Computed values

formula	system	method	remark	reactive adsorption energy from the gas (negative if exothermic) [eV]
SiMe3Cl adsorbed on fluorinated anatase TiO2(001), with 4.7 terminal F per nm²	coverage 0.78 per nm², reacted: split into SiC3H9 (on F) and Cl (on Ti), 1 Si-Cl bond opened	ωB97M-V//r2SCAN+rVV10	not checked against measurements; the real surface's reconstruction is left out; other products may be lower	-0.97
SiH2(NHtBu)2 adsorbed on bare Pd(111)	coverage 0.61 per nm², reacted: split into SiC8H20N2 (on Pd) and 2 × H (on Pd), 2 Si-H bonds opened	vdW-DF2	the same calculation in r2SCAN+rVV10 missed its lab check	-2.31
acetylacetone (enol) adsorbed on bare diamond(100), with symmetric dimers (2×1)	coverage 0.99 per nm², reacted: split into C5H7O2 (on C) and H (on C), 1 O-H bond opened and 1 C-O bond formed	HSE06-D3//r2SCAN+rVV10	the same calculation in r2SCAN+rVV10 missed its lab check; other products may be lower	-6.38
N2O on the clean TiN(111) surface, Ti-terminated	coverage 1.08 per nm², reacted: split into N2 (on Ti) and O (on Ti), 1 N-O bond opened	r2SCAN+rVV10	this method missed its lab check; the slab's magnetism is unchecked; the slab's magnetism is probably much exaggerated; other products may be lower	-9.54